{"compound": "thallium zirconium bromide Tl3Zr2Br9", "space_group": "P63/m", "method": "DFT-HSE06", "computed lowest direct bandgap [eV]": 1.53, "bandgap calculated with spin–orbit coupling (SOC) [eV]": 1.44}
{"compound": "GeMo2Si3N8", "space_group": "Pm", "method": "DFT-HSE06", "computed lowest direct bandgap [eV]": 2.44}
{"compound": "Cd3AsI3", "space_group": "Pm", "method": "DFT-HSE06", "computed lowest direct bandgap [eV]": 1.79}
{"compound": "tin tantalum tungsten sulfide SnTa2WS6", "space_group": "P6322", "method": "DFT-HSE06", "computed lowest direct bandgap [eV]": 1.04}
{"compound": "Li5ZnSnSb", "space_group": "R3m", "method": "DFT-HSE06", "computed lowest direct bandgap [eV]": 1.25}
{"compound": "rubidium manganese molybdenum bromide Rb2MnMoBr6", "space_group": "P2/c", "method": "r2SCAN+U+rVV10", "computed lowest direct bandgap [eV]": 2.38}
{"compound": "BiSbTe2Se", "space_group": "R3m", "method": "DFT-HSE06", "computed lowest direct bandgap [eV]": 0.58}
{"compound": "strontium scandium thorium oxide SrSc2ThO6", "space_group": "I-42m", "method": "DFT-r2SCAN", "computed lowest direct bandgap [eV]": 4.27}